Calculated properties

We ran PET-OMat-S (machine-learned potential) on the Hf2Ru6C (111) surface in Fm-3m, #225 (t_film = 9.1 Å) and found that its surface formation energy is 2.22 J/m^2.

When the TiNi2Ga (110) surface in P4/mmm, #123 (t_film = 4.3 Å) is calculated with optPBE-vdW (remark: doubtful: it includes the strain energy of another functional's geometry), the surface formation energy is 1.24 J/m^2.

We ran PBEsol on the (110) surface of Nb3Au in P4/mmm (4.8 Å film) and found that its surface formation energy is 2.07 J/m^2.

When the Zr4Ru (110) surface in I4/m, #87 (t_film = 11.0 Å) is calculated with r2SCAN, the surface formation energy is 1.61 J/m^2.

When the potassium cyanide (001) surface in Pmmn, #59 (t_film = 10.5 Å) is calculated with HSE06, the surface formation energy is 0.29 J/m^2.

When the La4YSn3 (101) surface in I4/mcm, #140 (t_film = 11.1 Å) is calculated with WC (remark: doubtful: it includes the strain energy of another functional's geometry), the surface formation energy is 1.03 J/m^2.

When the MgScGa (10-10) surface in P-62m, #189 (t_film = 18.1 Å) is calculated with SG4 (remark: doubtful: it includes the strain energy of another functional's geometry), the surface formation energy is 1.54 J/m^2.

When the MgCu6Zn6 (10-11) surface in P6/mmm, #191 (t_film = 7.6 Å) is calculated with r2SCAN, the surface formation energy is 1.38 J/m^2.

When the (100) surface of Ti2WB2 in P4/mbm (9.0 Å film) is calculated with PET-OMat-S (machine-learned potential), the surface formation energy is 3.28 J/m^2.

We ran SOGGA on the (100) surface of Nb8Au in I4/mmm (4.8 Å film) (remark: doubtful: it includes the strain energy of another functional's geometry) and found that its surface formation energy is 2.97 J/m^2.

We ran PET-OMat-S (machine-learned potential) on the Ni2Cu (001) surface in I41/amd, #141 (t_film = 20.9 Å) and found that its surface formation energy is 2.05 J/m^2.

When the TiBi2 (101) surface in I4/mcm, #140 (t_film = 11.2 Å) is calculated with r²SCAN+rVV10 (remark: doubtful: it includes the strain energy of another functional's geometry), the surface formation energy is 0.89 J/m^2.

We ran HSE06 on the (11-20) surface of CoAg2Cu in R3m (5.4 Å film) (remark: doubtful: it includes the strain energy of another functional's geometry) and found that its surface formation energy is 1.02 J/m^2.

When the lead dioxide (100) surface in Pnma, #62 (t_film = 4.1 Å) is calculated with PBEsol, the surface formation energy is 0.53 J/m^2.

When the MgSc5Ir4 (110) surface in P4/mmm, #123 (t_film = 6.6 Å) is calculated with PBEsol, the surface formation energy is 1.70 J/m^2.

We ran EAM (force field) on the (110) surface of WAl in Fd-3m (8.8 Å film) and found that its surface formation energy is 1.52 J/m^2.

When the Cu5Ge (100) surface in Cmmm, #65 (t_film = 7.3 Å) is calculated with r²SCAN-L (remark: doubtful: it includes the strain energy of another functional's geometry), the surface formation energy is 1.28 J/m^2.

We ran HISS on the La3Sb (111) surface in Pm-3m, #221 (t_film = 8.5 Å) (remark: doubtful: it includes the strain energy of another functional's geometry) and found that its surface formation energy is 0.77 J/m^2.

We ran optB88-vdW on the (11-20) surface of Ti2PtAgAl2 in P-6m2 (4.4 Å film) (remark: doubtful: it includes the strain energy of another functional's geometry) and found that its surface formation energy is 1.58 J/m^2.

We ran PET-OMat-S (machine-learned potential) on the (100) surface of YNiO3 in Pnma (11.0 Å film) and found that its surface formation energy is 1.25 J/m^2.

When the (11-20) surface of PtPd2Au in C2/m (8.3 Å film) is calculated with PET-OMat-S (machine-learned potential), the surface formation energy is 1.50 J/m^2.

We ran HSEsol on the CdInSbS (11-20) surface in R3m, #160 (t_film = 4.4 Å) (remark: doubtful: it includes the strain energy of another functional's geometry) and found that its surface formation energy is 0.31 J/m^2.

We ran HSE06 on the LaTi2Ga4 (100) surface in I4/mmm, #139 (t_film = 10.3 Å) (remark: doubtful: it includes the strain energy of another functional's geometry) and found that its surface formation energy is 1.49 J/m^2.

We ran N12 on the (010) surface of Ag2SiSe3 in P21/c (3.4 Å film) (remark: doubtful: it includes the strain energy of another functional's geometry) and found that its surface formation energy is 0.17 J/m^2.